Computed values

1. orthorhombic ordered HgSe₀.₁₂₅S₀.₁₂₅Te₀.₇₅ in Amm2: GGA-PBEsol calculated bandgap 0.0 eV
2. scheelite-type HfGeO₄, (001) surface, 5.2-Å-thick slab: HSE06@PBE calculated bandgap 5.3 eV
3. Ge₆As₅P, two-dimensional (2D) nanosheet: GGA-PBE calculated bandgap 1.4 eV
4. trigonal AuInSn in P3m1, (112̄0) surface, 3.7-Å-thick slab: GGA-PBE calculated bandgap 0.0 eV
5. monoclinic SnGeSb₂Te₅ in Cm, (010) surface, 9.3-Å-thick slab: r²SCAN calculated bandgap 0.0 eV
6. rhombohedral Ga₂S₃ in R3̄, (112̄0) surface, 6.2-Å-thick slab: RPBE+D3 (remark: doubtful: the cells may differ in a second way, such as a distortion that only some of them made, so their differences needn't come from the stated change) calculated bandgap 2.4 eV [experimental value: bulk Ga2S3 (Cc): band gap 2.8 eV]
7. rhombohedral ordered In₀.₅Al₀.₅As₀.₅Sb₀.₅ in R3m, (112̄0) surface, 4.3-Å-thick slab: GGA-PBEsol calculated bandgap 1.4 eV
8. rhombohedral ordered Sc₀.₅Al₀.₅N in R3̄m, (112̄0) surface, 4.6-Å-thick slab: GGA-PBE calculated bandgap 0.2 eV